Computed values

formula	system	method	remark	harmonic frequency ω [cm⁻¹]
(0001) surface of α-quartz SiO$_{2}$ bearing 9.7 geminal silanols per nm²	band of the O-H stretch of hydrogen-bonded OH bonded to Si (the higher in wavenumber of 2 such; one mode per cell) at the reacting site after the step O-H* + SiMe3(NMe2) → O-SiMe3* + HNMe2, 1.4 nm² cell	DFT (PBEsol)	such values missed their lab check in r2SCAN+rVV10; the product may have lower forms	3233